Compound; Space group; System; Method; Electron affinity χ [eV]
antifluorite Mg2Ge; Fm-3m; (111) surface, 11.1 Å film; HSE06@PBE; 2.6